GaMn16Rh15Si16 in Cm was studied in DFT-r2SCAN, where its bulk elastic modulus equals 147 GPa.
When La2Hf2O7 (Fd-3m) is measured, the highest zone-centre phonon is 755 cm⁻¹ (pyrochlore, powder, highest Raman-active mode, F2g, Raman spectroscopy). Within DFT-HSE06, pyrochlore lanthanum hafnate in Fd-3m (remark: without LO-TO splitting) is found to have a highest-frequency Γ mode without LO–TO splitting of 761 cm^-1.
O4Pr2Pt in Cmce was studied in DFT-r2SCAN (remark: 4f moments left out), where its magnetization M equals 0.0 Bohr magnetons per atom.
samarium pyrogermanate in C2/m was studied in DFT-r2SCAN, where its shear modulus equals 43 GPa and its Young modulus equals 116 GPa.